Simulation summary

When an O interstitial adjacent to a N interstitial in Si (charge 0, spin 1/2, about Cs symmetry, nucleus: Si with 1 O at 1.64 Å, 1 N at 1.74 Å and 2 Si at 2.32 to 2.33 Å, 2.94 Å from the atom with the most spin) is calculated with r2SCAN on HSE06 geometries (remark: this charge is never the stable one), the net spin within the atom's Voronoi cell is 0.014 electrons.
We ran r2SCAN meta-GGA on an O atom (bonded to 3 Ga; 3.01 Å from the defect) at interstitial H (charge -1; as H on metal; nearest metals Zn at 1.7 Å, Ga at 1.9 Å, Ga at 2.5 Å, Ga at 2.8 Å and Zn at 3.1 Å) in amorphous oxide with a metal composition of In:Ga:Zn = 1:2:1 (remark: such values missed their lab check; a learned potential made the glass; usually not the lowest form at this charge; includes a lasting rearrangement of the glass) and found that its ¹⁷O quadrupolar coupling constant C_Q is 5.83 MHz and its EFG asymmetry parameter η is 0.21.
When Ca-doped polar orthorhombic ZrO2 (Pca2₁) with Ca on 3.12% of cation sites and charge-compensating vacancies on 1.56% of O sites (epitaxially strained to the (001) plane of the polar phase at -1% biaxial strain, in its own lowest-energy orientation, single Zr31CaO63 SQS) is calculated with r2SCAN+rVV10, the cell volume divided by the number of cation sites is 33.61 Å^3 and the σ_in-plane, mean (+ tensile, − compressive) is -4.6 GPa.
We ran ωB97M-V//ωB97X-D3(BJ) on gaseous SiH3O⁺ (rearranged, cation of: siloxy radical) and found that its spin multiplicity of the ground state is 1.
We ran LAK + Boltzmann transport with a constant mean free path on BaCu8As4 in I4/m (r2SCAN structure) (remark: the same calculation in r2SCAN missed its lab check; so anisotropic that a polycrystal's value can lie far from the mean) and found that its apparent carrier concentration from the magnitude of the mean Hall coefficient at 295 K is 1.69 ×10²² cm⁻³ and its ratio of Hall mobility to mean free path (in nm) at 295 K is 1.63 cm² V⁻¹ s⁻¹.
We ran LAK on r2SCAN geometries on an In atom (bonded to 5 O at 2.11 to 2.19 Å) in amorphous oxide with a metal composition of In:Ga:Zn = 4:2:3 (quenched sample no. 5, free of defects) (remark: such values missed their lab check, which had only other elements; a learned potential made the glass) and found that its nuclear quadrupole interaction constant C_Q(¹¹⁵In) is 192 MHz.
We ran RPBE//r2SCAN+rVV10 on the reaction SiH3CH3(g) → SiH2CH3* + H* (dissociative adsorption) at neighbouring atoms of two dimers in one row (bare Ge and bare Ge) on unpassivated, adsorbate-free Si(001) surface, 2×1 (cell cross-section 2.36 nm² parallel to the surface) (remark: not checked against measurements; a state with two lone dangling bonds may have a lower, spin-polarized form) and found that its energy of the product relative to the separated reactants is -0.60 eV.
When an In atom (bonded to 5 O; 3.53 Å from the defect) at interstitial H (charge -1; as a hydroxyl; nearest metals In at 2.6 Å, Ga at 2.6 Å, Ga at 3.1 Å, In at 3.3 Å and Ga at 3.4 Å) in low-density non-crystalline InGaZnO4 (mass density 5.53 g/cm³) is calculated with r2SCAN meta-GGA (remark: such values missed their lab check, which had only other elements; a learned potential made the glass; metals trap two of the electrons, and in HSE06 such forms are almost never as stable as charge +1), the nuclear quadrupole interaction constant C_Q(¹¹⁵In) is 232 MHz and the EFG asymmetry parameter η is 0.71.